Compound; Symmetry; Method; Result
Sc5PdCu4; P4/mmm; r2SCAN meta-GGA; "450 nm reflectance 27 %; 550 nm reflectance 39 %; 633 nm reflectance 50 %; 650 nm reflectance 52 %"
Au3SiBi; Pmn21; r2SCAN meta-GGA; "average Bader charge of Au -0.53 e; average Bader charge of Si 0.87 e; average Bader charge of Bi 0.72 e"
Cs3CeSb2Te6; C2/m; r²SCAN+rVV10 shifted to the HSE06 gap; "theoretical absorption threshold measured from the band-gap energy 0.86 eV; direct absorption edge (α = 10 μm⁻¹) 3.01 eV; direct absorption coefficient at 589 nm 0.029 per μm; η_max of an ideal 0.5 μm thick solar cell (direct transitions only) 5.7 %"
Y2Cu2SnGe; P3m1; r2SCAN meta-GGA; Fermi-level density of states 0.12 per eV per atom
ScTa3Ru4; Pmmm; r2SCAN meta-GGA; "EFG tensor eigenvalue V_zz for Sc -1.23 ×10²¹ V/m²; EFG asymmetry parameter η at the Sc site 0.59; Sc quadrupolar coupling magnitude 6.54 MHz; highest Sc NQR frequency 1.35 MHz"
ZnV2O(PO4)2; Pnma; r²SCAN+U; cell volume per atom 11 Å^3/atom
K6SrO4; P63mc; r²SCAN+SOC; "energy separation of the spin-split valence bands 0.00 meV; energy separation of the spin-split conduction bands 0.00 meV"
Y2CTe; P63/mmc; r2SCAN meta-GGA; formation enthalpy -1.1 eV per atom
Ta4VFe3; Pmmm; r2SCAN meta-GGA; B_0 208 GPa
SrMgGa2Si; Imm2; r2SCAN meta-GGA; B_0 55 GPa
V12NiPt3; Pmmm; r2SCAN meta-GGA; "V–V nearest-neighbor distance 2.32 Å; distance between the nearest vanadium and nickel atoms 2.61 Å; distance between the nearest vanadium and platinum atoms 2.66 Å"
LaEuPt2Ge4; Amm2; r2SCAN meta-GGA; "lanthanum 5d occupation number per atom 2.1; centre of gravity of the occupied La 5d states with respect to the Fermi energy -2.64 eV; lanthanum 4f occupation number per atom 0.2; centre of gravity of the occupied La 4f states with respect to the Fermi energy -1.87 eV; europium 5d occupation number per atom 1.7; centre of gravity of the occupied Eu 5d states with respect to the Fermi energy -3.30 eV"
MnAu6Ga; C2/m; r2SCAN meta-GGA; formation enthalpy -0.1 eV per atom
RbNpV2O8; C2/m; r2SCAN meta-GGA; Np magnetic moment 1.77 μB
Ag8Si; I4/mmm; r2SCAN meta-GGA; "average Bader charge of Ag 0.00 e; average Bader charge of Si 0.03 e"
La2CdPdO6; P21/c; r²SCAN shifted to the HSE06 gap; "RI (long-wavelength limit) 2.38; optical permittivity ε_opt 5.66; real part of the complex refractive index at 589 nm 2.52; birefringence Δn at long wavelengths 0.051; birefringence Δn at 589 nm 0.064; Abbe no. 12"